First-principles data

the gas-phase abstraction Si2H6 + H → SiH3SiH2 + H2; r2SCAN-D4//ωB97X-D3(BJ) (remark: the same calculation in ωB97M-V missed its lab check on activation energies); activation enthalpy ΔH‡ at 298 K for the doublet pathway from isolated reactants: -13.4 kJ/mol
the gas-phase reaction GaMe2(NHEt) → GaMe2(NH2) + C2H4; PBE0-D3(BJ) (remark: not checked against measurements; a lower saddle may have been missed); enthalpy of activation at 298 K (one step): 278.9 kJ/mol; molar entropy of activation for one step at 298 K and 1 bar: 4 J/(mol K)
gas-phase reaction Bi(OtBu)3 + NH3 → Bi(NH2)(OtBu)2 + tBuOH; ωB97M-V//PBE0-D3(BJ) (remark: not checked against measurements; the barrier from the reactants' complex may be much higher); enthalpy of activation, ΔH‡, at T = 298 K for a single step, with separated reactants as the zero of enthalpy: 63.6 kJ/mol; Gibbs free energy of activation at 298 K and 1 bar (one step, relative to separated reactants): 114 kJ/mol; Gibbs free energy of activation at 500 K and 1 bar (one step, relative to separated reactants): 148 kJ/mol; Gibbs free energy of activation at 700 K and 1 bar (one step, relative to separated reactants): 181 kJ/mol
gas-phase insertion pathway from SiH₂I₂ + SiCl₂ to SiH₂ISiCl₂I; r2SCAN-D4//ωB97X-D3(BJ) (remark: the same calculation in ωB97M-V missed its lab check on activation energies); enthalpy barrier at 298 K with respect to the free reactants on the singlet potential energy surface: 9.7 kJ/mol
the gas-phase ligand exchange SiH2I2 + Zn(C2H5)2 → SiHI2CH2CH3 + ZnH(C2H5); ωB97M-V//ωB97X-D3(BJ) (remark: not checked against measurements); enthalpy barrier at 298 K with respect to the free reactants on the singlet potential energy surface: 113.5 kJ/mol
the gas-phase reaction IrHCl2 → IrCl + HCl; ωB97M-V//PBE0-D3(BJ) in PySCF (remark: not checked against measurements; the saddle lies below the separated products); enthalpy of activation at 298 K (one step): 120.0 kJ/mol
gas-phase reaction Al(CH2CHCH2)I2 → AlHI2 + CH2CCH2; CCSD(T)//PBE0-D3(BJ) (remark: the same calculation in ωB97M-V missed its lab check on main-group barriers); activation enthalpy at 298 K (one step): 188.3 kJ/mol
gas-phase reaction Si(CH3)2(N(CH3)2)2 + Si(OCH3)(OSiH3)3 → Si(CH3)2(OCH3)(N(CH3)2) + Si(OSiH3)3(N(CH3)2), second reactant: a molecular model of a methoxy group; surface modeled: silica; ωB97M-V//ωB97X-D3(BJ) (remark: not checked against measurements; part of the path wasn't followed, so the barrier may be higher); enthalpy barrier at 298 K with respect to the free reactants on the singlet potential energy surface: 62.1 kJ/mol
the gas-phase oxidative addition Ru(PhEt) + H2O → RuH(PhEt)(OH), PhEt: ethylbenzene; r2SCAN-D4//ωB97X-D3(BJ) (ωB97X-V for some structures) (remark: the same calculation in ωB97M-V missed its lab check on activation energies); enthalpy barrier at 298 K with respect to the free reactants on the singlet potential energy surface: -10.3 kJ/mol
the gas-phase silylation In(CH3)3 + SiHCl3 → In(SiCl3)(CH3)2 + CH4; CCSD(T)//ωB97X-D3(BJ) (remark: not checked against measurements; its basis overbinds saddles with such heavy atoms, so the barrier is probably too low); enthalpy barrier at 298 K with respect to the free reactants on the singlet potential energy surface: 131.3 kJ/mol
gas-phase reaction Al(N(CH3)2)2Br → AlH(N(CH3)2)Br + CH3NCH2; rev-vdW-DF2//PBE0-D3(BJ) (remark: the same calculation in ωB97M-V missed its lab check on main-group barriers); activation enthalpy at 298 K (one step): 152.6 kJ/mol
the gas-phase reaction GeMe3(NHtBu) → GeMe3(NH2) + Me2C=CH2; CCSD(T)//PBE0-D3(BJ) (remark: not checked against measurements); enthalpy of activation at 298 K (one step): 277.4 kJ/mol
gas-phase reaction CaEt2 → CaHEt + C2H4; ωB97M-V//PBE0-D3(BJ) (remark: not checked against measurements; the saddle lies below the separated products); enthalpy of activation at 298 K (one step): 73.6 kJ/mol; one-step Gibbs energy of the transition state relative to the reactants at 298 K and 1 bar: 74 kJ/mol; one-step Gibbs energy of the transition state relative to the reactants at 500 K and 1 bar: 74 kJ/mol; one-step Gibbs energy of the transition state relative to the reactants at 700 K and 1 bar: 74 kJ/mol
gas-phase oxidative addition Ir(MeCp) + NH3 → IrH(MeCp)(NH2); ωB97M-V//ωB97X-D3(BJ) (remark: this method missed its lab check on activation energies; strong spin-orbit coupling is left out); activation enthalpy at 298 K relative to the separated reactants on the triplet surface: -67.1 kJ/mol
gas-phase reaction GeMe3(OMe) → GeHMe3 + HCHO; ωB97M(2)//PBE0-D3(BJ) (remark: not checked against measurements); enthalpy of activation at 298 K (one step): 272.3 kJ/mol
the gas-phase reaction WCl5 + Si(OOH)(OSiH3)3 → W(OOSi(OSiH3)3)Cl4 + HCl, second reactant: a molecular model of a hydroperoxide; surface modeled: silica; ωB97M-V//ωB97X-D3(BJ) (remark: not checked against measurements; strong spin-orbit coupling is left out); activation enthalpy ΔH‡ at 298 K for the doublet pathway from isolated reactants: 3.7 kJ/mol
the gas-phase reaction PH2(OH) → PH + H2O; r2SCAN-D4//PBE0-D3(BJ) (remark: not checked against measurements; the products need a change of spin); enthalpy of activation at 298 K (one step): 260.6 kJ/mol
the gas-phase ligand exchange Ru(CH3)Cp(CO)2 + SiH2Cl2 → RuCpCl(CO)2 + SiH2ClCH3; ωB97M-V//ωB97X-D3(BJ) (remark: not checked against measurements; part of the path wasn't followed, so the barrier may be higher); enthalpy barrier at 298 K with respect to the free reactants on the singlet potential energy surface: 124.9 kJ/mol
gas-phase reaction TiHCl3 → TiCl2 + HCl; PBE0-D3(BJ) (remark: not checked against measurements; the saddle lies below the separated products; the products need a change of spin); enthalpy of activation at 298 K (one step): 203.6 kJ/mol; molar entropy of activation for one step at 298 K and 1 bar: 24 J/(mol K)
the gas-phase reaction FeCp2 + H2O → FeCp(OH) + CpH; ωB97M-V//PBE0-D3(BJ) (remark: not checked against measurements; unsure, as CCSD(T) disagrees; spin-contaminated; the products need a change of spin; the barrier from the reactants' complex may be much higher); enthalpy of activation, ΔH‡, at T = 298 K for a single step, with separated reactants as the zero of enthalpy: 194.8 kJ/mol; Gibbs free energy of activation at 298 K and 1 bar (one step, relative to separated reactants): 227 kJ/mol; Gibbs free energy of activation at 500 K and 1 bar (one step, relative to separated reactants): 251 kJ/mol; Gibbs free energy of activation at 700 K and 1 bar (one step, relative to separated reactants): 274 kJ/mol
gas-phase reaction vtms → SiH(CH3)3 + C2H2, vtms: vinyltrimethylsilane, SiC5H12; optB88-vdW//PBE0-D3(BJ) (remark: the same calculation in ωB97M-V missed its lab check on main-group barriers); activation enthalpy at 298 K (one step): 343.4 kJ/mol
the gas-phase reaction Al(N(CH3)2)2(MeCp) → Al(cyclo[C(CH2)CHCHCHCH])(N(CH3)2) + HN(CH3)2; PBE0-D3(BJ) (remark: the same calculation in ωB97M-V missed its lab check on main-group barriers; the saddle lies below the separated products); activation enthalpy at 298 K (one step): 127.2 kJ/mol; S(TS) − S(reactants) at 298 K and 1 bar, single step: -31 J/(mol K)
the gas-phase reaction Si(CH3)3(OC(CF3)(CHC(CF3)(O))) → Hhfac + Si(CH2)(CH3)2, Hhfac: hexafluoroacetylacetone (enol); CCSD(T)//ωB97M-V (remark: the same calculation in ωB97M-V missed its lab check on main-group barriers); activation enthalpy at 298 K (one step): 303.7 kJ/mol
gas-phase reaction CH2CCHC(CH2)OH → CH2CCHCCH + H2O; RPBE//PBE0-D3(BJ) (remark: the same calculation in ωB97M-V missed its lab check on main-group barriers); activation enthalpy at 298 K (one step): 275.4 kJ/mol